Ca3Pd7Ag2 (R-3m) / DFT-r2SCAN / states at the Fermi level per eV per atom of its element (Ca 3d) 0.12 / states at the Fermi level per eV per atom of its element (Pd 4d) 0.37 / states at the Fermi level per eV per atom of its element (Ag 4d) 0.032
tetragonal Ni$_2$Rh$_9$Cu (P4/mmm, tetragonal) / DFT-r2SCAN / states at the Fermi level per eV per atom of its element (Ni 3d) 0.63 / states at the Fermi level per eV per atom of its element (Rh 4d) 1.00 / states at the Fermi level per eV per atom of its element (Cu 3d) 0.33
monoclinic Ti$_2$Te (C2/m, monoclinic) / DFT-r2SCAN / states at the Fermi level per eV per atom of its element (Ti 3d) 0.83 / states at the Fermi level per eV per atom of its element (Te 5s) 0.007 / states at the Fermi level per eV per atom of its element (Te 5p) 0.082
orthorhombic Pd$_4$Cu$_3$Te (Fmmm, orthorhombic) / DFT-r2SCAN / states at the Fermi level per eV per atom of its element (Pd 4d) 0.34 / states at the Fermi level per eV per atom of its element (Cu 3d) 0.15 / states at the Fermi level per eV per atom of its element (Te 5s) 0.12 / states at the Fermi level per eV per atom of its element (Te 5p) 0.63
Cu2Cr3GeS8 (R-3m) / DFT-r2SCAN / states at the Fermi level per eV per atom of its element (Cu 3d) 0.57 / states at the Fermi level per eV per atom of its element (Cr 3d) 0.23 / states at the Fermi level per eV per atom of its element (Ge 4s) 0.012 / states at the Fermi level per eV per atom of its element (Ge 4p) 0.027 / states at the Fermi level per eV per atom of its element (S 3p) 0.36
Pd2Ag13 (P-1) / DFT-r2SCAN / states at the Fermi level per eV per atom of its element (Pd 4d) 0.26 / states at the Fermi level per eV per atom of its element (Ag 4d) 0.037
cubic Lu$_4$NiGa$_{12}$ (Im-3m, cubic) / DFT-r2SCAN / states at the Fermi level per eV per atom of its element (Lu 5d) 0.19 / states at the Fermi level per eV per atom of its element (Lu 4f) 0.002 / states at the Fermi level per eV per atom of its element (Ni 3d) 0.16 / states at the Fermi level per eV per atom of its element (Ga 4s) 0.049 / states at the Fermi level per eV per atom of its element (Ga 4p) 0.095
tetragonal La$_2$NiIr$_3$Ge$_4$ (P-4m2, tetragonal) / DFT-r2SCAN / states at the Fermi level per eV per atom of its element (La 5d) 0.61 / states at the Fermi level per eV per atom of its element (La 4f) 0.079 / states at the Fermi level per eV per atom of its element (Ni 3d) 0.50 / states at the Fermi level per eV per atom of its element (Ir 5d) 0.49 / states at the Fermi level per eV per atom of its element (Ge 4s) 0.034 / states at the Fermi level per eV per atom of its element (Ge 4p) 0.35
tetragonal SrAu$_2$Al$_2$ (P4/nmm, tetragonal) / DFT-r2SCAN / states at the Fermi level per eV per atom of its element (Sr 4d) 0.58 / states at the Fermi level per eV per atom of its element (Au 5d) 0.092 / states at the Fermi level per eV per atom of its element (Al 3p) 0.55
Ti3RuCu2 (P4/mmm) / DFT-r2SCAN / states at the Fermi level per eV per atom of its element (Ti 3d) 0.81 / states at the Fermi level per eV per atom of its element (Ru 4d) 0.18 / states at the Fermi level per eV per atom of its element (Cu 3d) 0.13
tetragonal VBe$_{12}$ (I4/mmm, tetragonal) / DFT-r2SCAN / states at the Fermi level per eV per atom of its element (V 3d) 0.69
rhombohedral Zr$_2$WCo$_3$ (R-3m, rhombohedral) / DFT-r2SCAN / states at the Fermi level per eV per atom of its element (Zr 4d) 0.67 / states at the Fermi level per eV per atom of its element (W 5d) 0.43 / states at the Fermi level per eV per atom of its element (Co 3d) 0.69
Gd3Ni6Ga2 (Im-3m) / DFT-r2SCAN / states at the Fermi level per eV per atom of its element (Gd 5d) 0.39 / states at the Fermi level per eV per atom of its element (Gd 4f) 0.016 / states at the Fermi level per eV per atom of its element (Ni 3d) 0.26 / states at the Fermi level per eV per atom of its element (Ga 4s) 0.018 / states at the Fermi level per eV per atom of its element (Ga 4p) 0.41
Ca2Au7Zn2 (C2/m) / DFT-r2SCAN / states at the Fermi level per eV per atom of its element (Ca 3d) 0.36 / states at the Fermi level per eV per atom of its element (Au 5d) 0.066 / states at the Fermi level per eV per atom of its element (Zn 3d) 0.008
hexagonal La$_5$Sn$_3$Br (P6$_3$/mcm, hexagonal) / DFT-r2SCAN / states at the Fermi level per eV per atom of its element (La 5d) 0.60 / states at the Fermi level per eV per atom of its element (La 4f) 0.052 / states at the Fermi level per eV per atom of its element (Sn 5s) 0.003 / states at the Fermi level per eV per atom of its element (Sn 5p) 0.10 / states at the Fermi level per eV per atom of its element (Br 4p) 0.015
LuCr2Si2 (I4/mmm) / DFT-r2SCAN / states at the Fermi level per eV per atom of its element (Lu 5d) 0.40 / states at the Fermi level per eV per atom of its element (Lu 4f) 0.003 / states at the Fermi level per eV per atom of its element (Cr 3d) 0.59 / states at the Fermi level per eV per atom of its element (Si 3p) 0.18
hexagonal Zr$_6$CrSn$_2$ (P-62m, hexagonal) / DFT-r2SCAN / states at the Fermi level per eV per atom of its element (Zr 4d) 0.81 / states at the Fermi level per eV per atom of its element (Cr 3d) 0.41 / states at the Fermi level per eV per atom of its element (Sn 5s) 0.008 / states at the Fermi level per eV per atom of its element (Sn 5p) 0.17
orthorhombic ErFeB$_4$ (Pbam, orthorhombic) / DFT-r2SCAN / states at the Fermi level per eV per atom of its element (Er 5d) 0.15 / states at the Fermi level per eV per atom of its element (Fe 3d) 0.59 / states at the Fermi level per eV per atom of its element (B 2p) 0.092
tetragonal InBi (P4/nmm, tetragonal) / r2SCAN+rVV10 / states at the Fermi level per eV per atom of its element (In 5s) 0.053 / states at the Fermi level per eV per atom of its element (In 5p) 0.10 / states at the Fermi level per eV per atom of its element (Bi 6s) 0.013 / states at the Fermi level per eV per atom of its element (Bi 6p) 0.29
trigonal Ba$_3$N$_2$ (P-3m1, trigonal) / r2SCAN+rVV10 / states at the Fermi level per eV per atom of its element (Ba 5d) 0.15 / states at the Fermi level per eV per atom of its element (N 2p) 0.86
Rb2PuSnTe4 (P2/m) / r2SCAN+rVV10 / states at the Fermi level per eV per atom of its element (Pu 6d) 0.28 / states at the Fermi level per eV per atom of its element (Pu 5f) 1.72 / states at the Fermi level per eV per atom of its element (Sn 5s) 0.69 / states at the Fermi level per eV per atom of its element (Sn 5p) 0.025 / states at the Fermi level per eV per atom of its element (Te 5s) 0.004 / states at the Fermi level per eV per atom of its element (Te 5p) 0.47
orthorhombic CaLaMg$_4$ (Imm2, orthorhombic) / DFT-r2SCAN / states at the Fermi level per eV per atom of its element (Ca 3d) 0.80 / states at the Fermi level per eV per atom of its element (La 5d) 2.25 / states at the Fermi level per eV per atom of its element (La 4f) 0.13
LaYZn2Ge2 (P63/mmc) / DFT-r2SCAN / states at the Fermi level per eV per atom of its element (La 5d) 0.70 / states at the Fermi level per eV per atom of its element (La 4f) 0.060 / states at the Fermi level per eV per atom of its element (Y 4d) 1.14 / states at the Fermi level per eV per atom of its element (Zn 3d) 0.012 / states at the Fermi level per eV per atom of its element (Ge 4s) 0.010 / states at the Fermi level per eV per atom of its element (Ge 4p) 0.12
NiRh5Ga4 (P4/mmm) / DFT-r2SCAN / states at the Fermi level per eV per atom of its element (Ni 3d) 1.05 / states at the Fermi level per eV per atom of its element (Rh 4d) 0.41 / states at the Fermi level per eV per atom of its element (Ga 4s) 0.034 / states at the Fermi level per eV per atom of its element (Ga 4p) 0.090